According to sX-LDA, HfTaIr6 [Fm-3m] (remark: doubtful: it includes the strain energy of another functional's geometry) has a ΔH_mix relative to TaIr3 (Pm-3m) and HfIr3 (Pm-3m) of -11.28 meV atom⁻¹.